First-principles data

According to DFT (r2SCAN), a Ni_i center in B-Nb2O5 (No. 15) has a Bader charge of the Ni atom in charge state +4 of 1.58 e, a Bader charge of the Ni atom in charge state +3 of 1.46 e, a Bader charge of the Ni atom in charge state +2 of 1.31 e, a Bader charge of the Ni atom in charge state +1 of 1.05 e and a Bader charge of the Ni atom in charge state 0 of 0.64 e.
At the r2SCAN+rVV10 level, the added Ni atom (originally bonded to 3 Ni) carrying 2 Cl and 1 N2H4 on Ni(111) + adatom (in-plane supercell area: 1.30 nm2) (remark: a state may be metastable) shows an atoms-in-molecules (AIM) Bader charge of Ni of 0.62 e, a total ligand charge by Bader partitioning of -1.03 e, a Ni atom outward displacement of 0.15 Å, a shortest surface bond of the Ni atom of 2.35 Å and a Nb(Ni–surface), remaining of 3.
According to DFT (r2SCAN), a Ni_Al center in Al8SbAs7 (No. 216) (ordered alloy, 16e site, 3 As + 1 Sb neighbours at a mean 2.49 Å) has a Bader charge of the Ni atom in charge state -1 of 0.30 e.
At the DFT (r2SCAN) level, Ni on Zn's site in MgZn3Se4 (P-43m) (an ordered alloy) shows a Bader charge of the Ni atom in charge state +1 of 0.73 e, a Bader charge of the Ni atom in charge state 0 of 0.74 e and a Bader charge of the Ni atom in charge state -1 of 0.45 e.